## ordered Zr0.5Ti0.5Se2 (No. 10), two-dimensional (2D) nanosheet, thickness of 3 layers
PBE+D3(BJ) results
mean nearest-neighbour distance: 2.586 angstrom
thickness t measured between outermost atomic centres: 15.17 angstrom
average layer spacing d_avg: 5.974 angstrom

## CrRuCuIn(110) (No. 99), slab thickness = 9.1 Å
PBEsol results
remark: not the ground state; doubtful: the cells may differ in a second way, such as a distortion that only some of them made, so their differences needn't come from the stated change
mean nearest-neighbour distance: 2.483 angstrom
film thickness t from the outermost nuclear positions: 7.716 angstrom
minimum interatomic distance: 2.254 angstrom

## MnNbP2 (P-3m1), (10-10) surface, 11.3 Å film
PBEsol results
mean nearest-neighbour distance: 2.339 angstrom
film thickness t from the outermost nuclear positions: 10.49 angstrom
minimum interatomic distance: 2.271 angstrom

## ordered Mg0.75Zn0.25O(110) (No. 123), slab thickness = 10.6 Å
PBEsol results
mean nearest-neighbour distance: 2.098 angstrom
film thickness t from the outermost nuclear positions: 8.596 angstrom
minimum interatomic distance: 2.078 angstrom

## monoclinic NiWO4(001), slab thickness = 7.4 Å
PBEsol results
mean nearest-neighbour distance: 1.851 angstrom
film thickness t from the outermost nuclear positions: 6.549 angstrom
minimum interatomic distance: 1.778 angstrom

## Sc2InN3(100) (No. 11), slab thickness = 5.5 Å
PBEsol results
mean nearest-neighbour distance: 2.092 angstrom
film thickness t from the outermost nuclear positions: 4.178 angstrom
minimum interatomic distance: 2.016 angstrom

## eta-MgZn2(10-10), slab thickness = 8.9 Å
r2SCAN results
mean nearest-neighbour distance: 2.686 angstrom
film thickness t from the outermost nuclear positions: 7.763 angstrom
minimum interatomic distance: 2.469 angstrom

## Li3YBi2(10-10) (No. 164), slab thickness = 4.0 Å
PBE results
mean nearest-neighbour distance: 2.893 angstrom
film thickness t from the outermost nuclear positions: 3.147 angstrom
minimum interatomic distance: 2.802 angstrom

## WC-type NbN(11-20), slab thickness = 8.9 Å
PBE results
mean nearest-neighbour distance: 2.159 angstrom
film thickness t from the outermost nuclear positions: 7.213 angstrom
minimum interatomic distance: 2.057 angstrom

## BiSb3SeTe5(010) (No. 8), slab thickness = 8.5 Å
PBE results
mean nearest-neighbour distance: 2.788 angstrom
film thickness t from the outermost nuclear positions: 9.378 angstrom
minimum interatomic distance: 2.579 angstrom

## CaAl2Si2(11-20) (No. 164), slab thickness = 4.2 Å
PBE results
mean nearest-neighbour distance: 2.576 angstrom
film thickness t from the outermost nuclear positions: 2.445 angstrom
minimum interatomic distance: 2.473 angstrom

## Na2CoRuO4(010) (No. 12), slab thickness = 7.6 Å
PBE results
mean nearest-neighbour distance: 2.041 angstrom
film thickness t from the outermost nuclear positions: 6.476 angstrom
minimum interatomic distance: 1.908 angstrom

## PbZnS2(010) (No. 8), slab thickness = 5.7 Å
PBEsol results
remark: doubtful: the cells may differ in a second way, such as a distortion that only some of them made, so their differences needn't come from the stated change
mean nearest-neighbour distance: 2.301 angstrom
film thickness t from the outermost nuclear positions: 4.085 angstrom
minimum interatomic distance: 2.113 angstrom

## TiReFeCo(110) (No. 99), slab thickness = 4.2 Å
LDA results
mean nearest-neighbour distance: 2.380 angstrom
film thickness t from the outermost nuclear positions: 2.431 angstrom
minimum interatomic distance: 2.369 angstrom

## AlN(10-10), slab thickness = 10.7 Å
LDA results
mean nearest-neighbour distance: 1.830 angstrom
film thickness t from the outermost nuclear positions: 8.831 angstrom
minimum interatomic distance: 1.760 angstrom

## Pd(111), slab thickness = 15.7 Å
PBEsol results
mean nearest-neighbour distance: 2.741 angstrom
film thickness t from the outermost nuclear positions: 13.43 angstrom
minimum interatomic distance: 2.739 angstrom

## half-Heusler TaFeSb (F-43m), (110) surface, 6.3 Å film
r2SCAN results
remark: doubtful
mean nearest-neighbour distance: 2.483 angstrom
film thickness t from the outermost nuclear positions: 4.484 angstrom
minimum interatomic distance: 2.428 angstrom

## MgScGaO4(11-20) (No. 160), slab thickness = 8.2 Å
PBEsol results
mean nearest-neighbour distance: 1.933 angstrom
film thickness t from the outermost nuclear positions: 6.932 angstrom
minimum interatomic distance: 1.831 angstrom

## CaSb2, (010) film, about 9 Å thick, with Cd for the outermost Ca
PBE results
mean nearest-neighbour distance: 2.935 angstrom
thickness t measured between outermost atomic centres: 7.125 angstrom
shortest interatomic distance between a substituted site and the remainder of the film: 2.839 angstrom

## AgInSe2(100) (No. 129), slab thickness = 5.9 Å
PBEsol results
mean nearest-neighbour distance: 2.666 angstrom
film thickness t from the outermost nuclear positions: 4.083 angstrom
minimum interatomic distance: 2.567 angstrom

## Ni2GaAs(100) (No. 31), slab thickness = 5.2 Å
PBE results
mean nearest-neighbour distance: 2.334 angstrom
film thickness t from the outermost nuclear positions: 3.580 angstrom
minimum interatomic distance: 2.317 angstrom

## TaNbC2 (C2/m), (010) surface, 9.5 Å film
PBE results
mean nearest-neighbour distance: 2.169 angstrom
film thickness t from the outermost nuclear positions: 7.936 angstrom
minimum interatomic distance: 2.089 angstrom

## PtS(101) (No. 131), slab thickness = 9.0 Å
r2SCAN results
mean nearest-neighbour distance: 2.272 angstrom
film thickness t from the outermost nuclear positions: 7.468 angstrom
minimum interatomic distance: 2.223 angstrom

## Fe2TeO6(001) (No. 136), slab thickness = 9.0 Å
PBE results
remark: not the ground state
mean nearest-neighbour distance: 1.885 angstrom
film thickness t from the outermost nuclear positions: 7.389 angstrom
minimum interatomic distance: 1.837 angstrom